{"formula": "S on O's site near the interface of amorphous Al2O3 on monolayer MoS2", "case": "3-coordinated site (all Al) in amorphous Al₂O₃, 1.0 Å away from interface 1", "xc": "HSE06+D3(BJ)", "remark": "one site in one model; includes a wider rearrangement of the stack; not converged with the cell's size; this method missed its lab check", "defect level (+2/0) above the valence band edge of monolayer MoS₂ [eV]": 0.68, "transition level below conduction band of monolayer MoS2 (+2/0) [eV]": 1.44, "(+2/0) charge transition level above the VBM of amorphous Al₂O₃ [eV]": 1.26, "trap depth below the conduction band of amorphous Al₂O₃, +2/0 transition [eV]": 4.17}
{"formula": "an O vacancy near the interface of amorphous SiO2 on monolayer MoS2", "case": "1.8 Å into the amorphous SiO2 from interface 1, at a site bonded to 2 Si", "xc": "TASK", "remark": "one site in one model; one charge is only metastable; includes a wider rearrangement of the stack; not converged with the cell's size; the same calculation in HSE06 missed its lab check", "defect level (+2/0) above the valence band edge of monolayer MoS₂ [eV]": -0.46}
{"formula": "interstitial H near the interface of h-BN on monolayer MoS2", "case": "0.5 Å into the h-BN from interface 1, bonded to 1 N at charge +1, bonded to 1 S at charge -1", "xc": "TASK", "remark": "one site in one model; one charge is only metastable; includes a wider rearrangement of the stack; not converged with the cell's size; the same calculation in HSE06 missed its lab check", "defect level (+1/-1) above the valence band edge of monolayer MoS₂ [eV]": 1.89}
{"formula": "interstitial H near the interface of amorphous HfO2 on monolayer MoS2", "case": "4.3 Å into the amorphous HfO2 from interface 1, bonded to 1 Hf + 1 O at charge +1, bonded to 2 Hf at charge -1", "xc": "TASK", "remark": "one site in one model; one charge is only metastable; its depth differs with its charge; the same calculation in HSE06 missed its lab check", "defect level (+1/-1) above the valence band edge of monolayer MoS₂ [eV]": 2.63}